Formula; Symmetry; Theory; Lattice constant a [Å]; Lattice constant c [Å]
Co-Ni-Cu compound Co2Ni2Cu3; R-3m; DFT-PBEsol; 2.469; 42.84